Calculated properties

Cd3Ga2 (P-3m1), on the lattice of Ag3Ga2 | MS-B86bl (remark: doubtful) | density of states within about 0.2 eV of the Fermi energy: 0.320 states/eV per atom
Ba4TeSI2 (P2/m) | DFT-HSE06 | density of states within about 0.2 eV of the Fermi energy: 0.427 states/eV per atom
CaVB4 (P6/mmm, #191), in the unit cell of CaNbB4 | optB88-vdW | density of states within about 0.2 eV of the Fermi energy: 0.439 states/eV per atom
Hf2As3S (P4mm) | revTPSS | density of states within about 0.2 eV of the Fermi energy: 0.190 states/eV per atom
Cu2ZnGeSeSTe2 (Cm, #8) | DFT-PBEsol | density of states within about 0.2 eV of the Fermi energy: 0.113 states/eV per atom
CoGe2 (Fm-3m, #225), in the unit cell of CoSi2 | WC | density of states within about 0.2 eV of the Fermi energy: 0.389 states/eV per atom | mean Fermi velocity ⟨vF⟩: 7.018 10⁵ m/s | maximum local spin moment: 0.000 Bohr magnetons
Ti2InC (P63/mmc), -2.25% uniaxial strain along [0001] | DFT-r2SCAN | density of states within about 0.2 eV of the Fermi energy: 0.290 states/eV per atom | strain energy: 6.182 meV atom⁻¹ | σ_uniaxial (tensile > 0): -5.896 GPa
MgAuPd2 (P4/mmm, #123) | MS1 | density of states within about 0.2 eV of the Fermi energy: 0.654 states/eV per atom | mean Fermi velocity ⟨vF⟩: 4.393 10⁵ m/s